First-principles data

With AK13, we obtain for Cd4Mg3Se2Te5 (R3m, #160) a calculated direct band gap of 1.855 eV.

Calculations on Lu2BiSbO6 (R3, #146) with HSE06 yield a calculated VBM–CBM gap of 3.99 eV.

With r²SCAN+rVV10, we obtain for Mo3ZrSe8 (P-3m1, #164) (using the Hf3ZrSe8 cell parameters) a total magnetic moment per atom of 0.50 μB per atom.

With PBEsol, we obtain for TiRh2Pd (P4/mmm, #123) a Debye temperature (elastic) of 482.6 K.

Calculations on Mg2La2Ag3AuAl2 (C2) with r2SCAN (remark: without LO-TO splitting) yield a top zone-centre optical mode of 271 cm^-1.

Calculations on Co2FeAl (Fm-3m) (+0.75% uniaxial strain along [111]) with PBEsol (remark: without LO-TO splitting) yield a top zone-centre optical mode of 362 cm^-1.

With r2SCAN, we obtain for half-Heusler LiZnAs a calculated VBM–CBM gap of 1.21 eV. As measured, LiZnAs (F-43m) has a band gap of 1.51 eV.

With r2SCAN, we obtain for Sc2IrCu (Fm-3m, #225) (+1.6% biaxial strain parallel to (110)) a volumetric mass density of 8.444 g/cm3, an average nearest-neighbor distance of 2.775 Å, a minimum distance from Sc to its nearest neighbors of 2.773 Å, a maximum distance from Sc to its first-shell neighbors of 2.838 Å and a (110) out-of-plane strain of -1.534 %.

Calculations on VGaO2 (R-3m, #166) with r²SCAN+D3(BJ) (remark: doubtful: the cells may be in different spin or electronic states, so their differences needn't come from the stated change) yield a volume per atom of 10.6 Å3/atom.

Calculations on HfZrS3Te (P3m1, #156) (+1.5% (0001) biaxial strain, out-of-plane dimension fixed) with HSE06+D3(BJ) yield an electronic DOS in a window of about ±0.2 eV centered on the Fermi energy of 0.118 states/eV per atom, an E_strained − E_unstrained of 5.014 meV/atom and an average of the two in-plane principal stresses (tension taken as positive) of 2.173 GPa.

Calculations on TlSbF6 (R-3m, #166) with GW (G0W0@PBEsol) yield a calculated VBM–CBM gap of 7.93 eV.

With PBEsol, we obtain for Cu3Au-type Pt3Cd (using the Pt3Ag cell parameters) (remark: doubtful) a mean carrier speed at the Fermi energy of 4.104 10⁵ m/s.